Computed values

Formula; Symmetry; Theory; Reflectivity (450 nm) [%]; Reflectivity (550 nm) [%]; Reflectivity (633 nm) [%]; Reflectivity (650 nm) [%]
V2NiB2; P4/mbm; r²SCAN; 49; 53; 53; 54
Cr3N2; I4/mmm; r²SCAN; 45; 49; 47; 47
HfCo4Cu; F-43m; r²SCAN; 51; 58; 62; 64
ordered Hf0.5Zr0.5Zn; P4/mmm; r²SCAN; 55; 57; 55; 54
Nb14MoGa; P4/mmm; r²SCAN; 56; 59; 66; 67
Co4Ga; I4/m; r²SCAN; 56; 60; 64; 65
Y2Au2Si3; Cmcm; r²SCAN; 49; 53; 53; 53
Rb4NaMg3F12; Im-3m; r²SCAN; 3; 2; 2; 2